Computed values

Task: estimate the r2SCAN result for the (110) face of Heusler TaCo2Ga (6.2 Å thin film) (remark: doubtful).
Answer: maximum local spin moment 0.990 Bohr magnetons